clean GaAs(001)-c(4×4)α surface, neutral C atom on As's site, 1.28 nm² slab cell | RPBE//r2SCAN+rVV10 (remark: r2SCAN+rVV10 missed its lab check; may include the trapping of the dopant's carrier) | segregation energy from the eighth atomic layer to the top atomic layer (negative if favourable): 0.52 eV | segregation energy from the eighth atomic layer to the second atomic layer (a fourfold site) (negative if favourable): -0.15 eV | segregation energy from the eighth atomic layer to the second atomic layer (a fourfold site next to two anions) (negative if favourable): 0.30 eV | segregation energy from the eighth atomic layer to the second atomic layer (a threefold site) (negative if favourable): 0.56 eV | segregation energy from the eighth atomic layer to the second atomic layer (a threefold site next to one anion) (negative if favourable): 0.32 eV | segregation energy from the eighth atomic layer to the fourth atomic layer (negative if favourable): -0.29 eV